Computed values

DFT (r2SCAN) run on Ga-substituted ZnTe (F-43m, Zn-site dopant fraction 6.25%, dopant concentration 1.1×10²¹ cm⁻³), neutral dopants in a periodic supercell, lattice constants fixed at the undoped r2SCAN+rVV10 values, without SOC (remark: not checked against measurements; its carriers are neither clearly free nor bound) finished: mean energy of the minority-spin Ga s level in the conduction band (above the valence band edge) = 1.96 eV, bottom of the minority-spin Ga s level in the conduction band (above the valence band edge) = 1.67 eV, top of the minority-spin Ga s level in the conduction band (above the valence band edge) = 2.06 eV, filling of the minority-spin Ga s level in the conduction band = 3 %, share on Ga of the minority-spin Ga s level in the conduction band = 30 %